DFT results

[r²SCAN] Ga5P2As2Sb (Imm2), (100)-oriented surface, 8.0-Å-thick slab: VBM depth below vacuum = 4.87 eV
[HSE06] NaIO2F2 (Cmcm), Na-site Hg, 1 out of 4 (remark: doubtful): net spin magnetisation per cell = 1 μB
[PBE] ScIn2AlN4, (010) thin film, approximately 8 Å thick, indexed in the unit cell of the ordered structure: EA = 3.64 eV
[r²SCAN] WNbO4 (P-6m2), Al substituting for Nb, 1 in 4 (remark: doubtful: it includes the strain energy of another functional's geometry): substitution energy = 0.65 eV